Calculated properties

1. anti-NiAs-type niobium nitride: PBE formation energy -1.15 eV atom⁻¹ [expt.: NbN (hexagonal): formation enthalpy -55.9 kcal/mol (298 K)]
2. AuAgHg2 (Pmm2), Pd substituting for Au, under -1.5% of biaxial strain in the (001) plane (on the ordered crystal's own axes), 25% Pd: PBE density of states within about 0.4 eV of the Fermi energy 0.315 states/eV per atom
3. (11-20) rhombohedral In2NSb surface (R3m), film 7.8 angstroms in thickness: r2SCAN calculated VBM–CBM gap 0.00 eV
4. (100) orthorhombic CrGeTe2 surface (Pnnm), film 10.2 angstroms in thickness: PBE WF 4.51 eV
5. ScNbB2 (Pmn21): PBE formation energy -0.62 eV atom⁻¹
6. (11-20) trigonal Si2CGe surface (P3m1), film 6.9 angstroms in thickness: PBEsol mean NN distance 2.049 angstrom, separation of the film's two opposite outermost atomic planes 6.979 angstrom, shortest interatomic distance d_min 1.780 angstrom
7. α-quartz SiO2 (P3221), (0001) surface, 12.7 Å film: PBEsol electron affinity (EA) 4.62 eV [expt.: SiO2 (amorphous): electron affinity 0.9 eV (298 K)]
8. rhombohedral ScAlN2 (R-3m), neutral Al_Sc, in-plane biaxial strain of +2%, (0001) orientation (pseudocubic {111}), 32-atom simulation cell, elemental phases as reference: MACE-MPA-0+D3(BJ) (machine-learned potential) formation enthalpy 1.70 eV